First-principles data

Zn3SeTe2 in P63mc by PBEsol -> θ<sub>D</sub> from elastic constants 233.1 K
Ca2W2N5 in C2/m by PBEsol -> θ<sub>D</sub> from elastic constants 384.3 K
ordered Sn<sub>1.5</sub>Ge<sub>1.5</sub>N<sub>4</sub> in No. 44 by SevenNet-l3i5+D3(BJ) (machine-learned potential) -> θ<sub>D</sub> from elastic constants 539.0 K
Ga<sub>6</sub>PAs<sub>2</sub>Sb<sub>3</sub> in No. 8 by MACE-MPA-0 (machine-learned potential) -> θ<sub>D</sub> from elastic constants 265.8 K